When Rb3KI4 [Cmmm] (-2% biaxial strain in the (001) plane) is calculated with SCAN+rVV10, the theoretical band gap is 4.4 eV.
We ran r2SCAN0 on PbHg2ZnTe4 [Pmm2] and found that its theoretical band gap is 1.5 eV.